Compound; Symmetry; Theory; Density of states within about 0.2 eV of the Fermi energy [states/eV per atom]; Unscreened plasma energy averaged over polarisation directions [eV]; Bulk resistivity × MFP, directional mean [10⁻¹⁶ Ω m²]
W3TaRh2; Fmm2; r²SCAN; 0.870; 3.644; 12.00